{"compound": "Al4GeO8", "space_group": "C2/m", "method": "r2SCAN", "mean electron mass [m_e]": 0.43}
{"compound": "AlZn₂Rh", "space_group": "I4̄m2, no. 119", "method": "PET-OMat-S (machine-learned potential)", "elastic constant C44 [GPa]": 71.19, "Poisson's ratio (Hill average)": 0.342}
{"compound": "Sc₃GeTe₂", "space_group": "P3̄m1, no. 164", "system": "cell parameters taken from Y₃GeTe₂", "method": "PBEsol", "resistivity times mean free path, ρλ (along c) [10⁻¹⁶ Ω m²]": 25.58}
{"compound": "Sn₂SiS₂Se₄", "space_group": "P3m1, no. 156", "method": "r2SCAN+rVV10", "energy of formation [eV/atom]": -0.43}
{"compound": "ordered Sn₀.₂Ge₀.₇Si₀.₁", "space_group": "Cm, no. 8", "method": "BEEF-vdW", "energy of formation [eV/atom]": 0.05}
{"compound": "SnSi₇C₂Ge₆", "space_group": "Imm2, no. 44", "method": "MACE-MPA-0 (machine-learned potential)", "remark": "without LO-TO splitting", "top optical phonon [cm-1]": 472}
{"compound": "Al₂GaPAs₂", "space_group": "I4̄m2, no. 119", "system": "+3.6% (001) biaxial strain, out-of-plane dimension fixed", "method": "PBEsol+SOC", "theoretical smallest direct gap [eV]": 0.917}
{"compound": "Sr2MnSnO6", "space_group": "I4/m", "method": "HSE06", "theoretical band gap [eV]": 2.07}
{"compound": "InCd₂N", "space_group": "P6₃/mmc, no. 194", "method": "rMS-RPBEl", "density of states within about 0.2 eV of the Fermi level [states/eV per atom]": 0.461}
{"compound": "Pd₂NiTi₃Ge₃", "space_group": "Amm2, no. 38", "system": "+3% [100] uniaxial strain", "method": "HSE06", "density of states within about 0.2 eV of the Fermi level [states/eV per atom]": 0.302, "energy relative to the unstrained cell [meV/atom]": 5.771, "uniaxial stress, positive in tension [GPa]": 4.320}
{"compound": "GaTiSi", "space_group": "Cmcm, no. 63", "system": "(001) biaxial strain, ε = -1.2%", "method": "LDA", "volume [Å³/atom]": 14.1}
{"compound": "NiAl₂Si", "space_group": "P6₃/mmc, no. 194", "method": "LDA", "energy of formation [eV/atom]": -0.19}
{"compound": "Be₂GePbP₄", "space_group": "I4̄, no. 82", "method": "GAM", "theoretical band gap [eV]": 0.48}
{"compound": "TiZrSi", "space_group": "I4/mmm, no. 139", "method": "HSE03", "density of states within about 0.2 eV of the Fermi level [states/eV per atom]": 0.802}
{"compound": "Bi2S2BrI", "space_group": "Pmm2", "method": "rVV10", "remark": "doubtful: it relaxed to a cell whose proportions differ from the given one's by over 8%", "energy of formation [eV/atom]": -0.67}
{"compound": "ordered Ba₀.₅Sr₀.₅Au₂", "space_group": "C2/m, no. 12", "method": "PET-OMat-S (machine-learned potential)", "volume [Å³/atom]": 28.0}